Calculated properties

[DFT (r2SCAN)] In2(CN2)3 (P-31c): V/N = 11.5 Å^3/atom